DFT results

## PbGa2BaO6 (R-3, #148)
N12 results
computed band gap: 2.43 eV

## BaAl2Zr2O8 (P-3)
r2SCAN results
computed band gap: 4.76 eV

## Sr2Ba2NaB3N6 (Fmmm, #69)
HSE12 results
computed band gap: 3.55 eV

## C16H6Cl2N4 (P2_1/c, #14)
HSE06+D3(BJ) results
computed band gap: 2.33 eV

## Bi4Au4Ba (I4/m, #87)
HSEsol results
computed band gap: 0.00 eV

## CaSrS2O8 (R-3, #148), under uniaxial strain of +1.6% in the [0001] direction, other dimensions fixed
HSE06 results
computed band gap: 7.96 eV

## Pd6MnTa (P4/mmm, #123)
r²SCAN+SOC results
computed band gap: 0.00 eV

## Sc4P3S (Cmmm), -1.6% biaxial strain in the (100) plane
HSE06 results
computed band gap: 0.00 eV

## In3Pt2Co (P-3m1, #164)
PBEsol results
computed band gap: 0.00 eV

## Co8W (I4/mmm, #139)
HSE06 results
computed band gap: 0.00 eV

## CO2 (Cmce, #64), P = 0.5 GPa
PBE0 results
computed band gap: 9.27 eV

## Ti3HfSSe7 (Cm), on the lattice of Sn3HfSSe7
HISS results
remark: doubtful: the cells may differ in a second way, such as a distortion that only some of them made, so their differences needn't come from the stated change
computed band gap: 1.23 eV

## C28H14S2 (P-1, #2)
HSE06+D3 results
computed band gap: 2.04 eV

## CuAg (P4/mmm, #123), under uniaxial strain of +2% in the [100] direction, other dimensions fixed
MN12-SX results
computed band gap: 0.00 eV

## C16H11ClO (P1, #1), -0.5% (001) biaxial strain
HSE06+D3(BJ) results
computed band gap: 3.05 eV

## Cu2CeSi2 (I4/mmm, #139)
HSE06 results
computed band gap: 0.00 eV
experimental value: band gap = 0 eV (a metal, no gap)